First-principles data

We ran DFT (r2SCAN) on W substituting for Ir at the Σ3 (112)[1-10] symmetric tilt grain boundary in CsCl-type IrAl (substituting on the most compressed Ir site, one solute atom per 0.88 nm²) (remark: not checked against measurements) and found that its segregation energy from substitutional solution in the IrAl bulk (negative when the solute is bound) is 0.40 eV.